- Pd₈Ge₃Si₅ (space group No. 8): PET-OMat-S (machine-learned potential) VRH shear modulus G 46.37 GPa, Young's modulus E in the Hill approximation 124.7 GPa
- hcp Zn (space group No. 194): MACE-MPA-0 (machine-learned potential) VRH shear modulus G 22.26 GPa, Young's modulus E in the Hill approximation 58.84 GPa, elastic modulus C11 130.2 GPa, elastic modulus C12 55.50 GPa, elastic modulus C13 44.05 GPa, elastic modulus C33 44.12 GPa; vs experimental value: shear modulus = 39.4 GPa (hcp, polycrystal), Young's modulus = 100 GPa (298 K), C11 = 161 GPa (hexagonal, single crystal, 298 K, adiabatic), C12 = 34.2 GPa (hcp, single crystal, 298 K), C13 = 50.1 GPa (hcp, single crystal, 298 K), C33 = 63.47 GPa (hcp, single crystal, 295 K, adiabatic)
- MgHfO₃ (space group No. 64): SevenNet-0 (machine-learned potential) VRH shear modulus G 64.15 GPa, Young's modulus E in the Hill approximation 163.0 GPa, Poisson's ratio (Hill) 0.270, polycrystalline P-wave velocity 5.497 km/s, polycrystalline transverse sound velocity 3.084 km/s, elastic-constant Debye temperature TD 442.1 K
- V₂Sn₂S₇Se (space group No. 156): PET-OMat-S+D3(BJ) (machine-learned potential) VRH shear modulus G 22.64 GPa, Young's modulus E in the Hill approximation 56.71 GPa, elastic modulus C11 114.2 GPa, elastic modulus C12 28.58 GPa, elastic modulus C13 14.76 GPa, elastic modulus C33 42.31 GPa
- HfWSi₂ (space group No. 123): PET-OMAD-S (machine-learned potential) VRH shear modulus G 29.31 GPa, Young's modulus E in the Hill approximation 83.21 GPa, Poisson's ratio (Hill) 0.419, polycrystalline P-wave velocity 4.354 km/s, polycrystalline transverse sound velocity 1.623 km/s, elastic-constant Debye temperature TD 219.4 K
- MnIr₂NiAl₄ (space group No. 65): SevenNet-l3i5 (machine-learned potential) VRH shear modulus G 47.18 GPa, Young's modulus E in the Hill approximation 129.4 GPa
- Hf₂SnSiO₈ (space group No. 119): MACE-MPA-0 (machine-learned potential) VRH shear modulus G 52.61 GPa, Young's modulus E in the Hill approximation 145.0 GPa, elastic modulus C11 312.4 GPa, elastic modulus C12 108.7 GPa, elastic modulus C13 138.1 GPa, elastic modulus C33 417.7 GPa
- ZrSiC2 (space group P63mc): PET-OMAD-S (machine-learned potential) VRH shear modulus G 52.68 GPa, Young's modulus E in the Hill approximation 142.5 GPa, elastic modulus C11 271.0 GPa, elastic modulus C12 89.48 GPa, elastic modulus C13 108.5 GPa, elastic modulus C33 295.0 GPa
- LiBaGaF6 (space group P-31m): PET-MAD-S 1.6 (machine-learned potential) VRH shear modulus G 8.49 GPa, Young's modulus E in the Hill approximation 23.42 GPa, frequency of the highest optical mode at Γ in the computed cell 535.6 1/cm, relative energy E_rel (reference: P3̄1c ordering) 312.2 meV atom⁻¹
- rock-salt ScN (space group Fm-3m): MACE-MPA-0 (machine-learned potential) VRH shear modulus G 164.3 GPa, Young's modulus E in the Hill approximation 383.8 GPa, elastic modulus C11 387.7 GPa, elastic modulus C12 94.82 GPa, elastic modulus C44 177.5 GPa, Poisson's ratio (Hill) 0.168
- AgAlTe₂ (space group No. 166): SevenNet-l3i5 (machine-learned potential) VRH shear modulus G 8.27 GPa, Young's modulus E in the Hill approximation 23.49 GPa, elastic modulus C11 79.90 GPa, elastic modulus C12 32.95 GPa, elastic modulus C13 35.91 GPa, elastic modulus C33 73.98 GPa
- β-H₂NiO₂: LDA+U VRH shear modulus G 51.71 GPa, Young's modulus E in the Hill approximation 129.5 GPa, elastic modulus C11 205.6 GPa, elastic modulus C12 83.81 GPa, elastic modulus C13 38.79 GPa, elastic modulus C33 107.7 GPa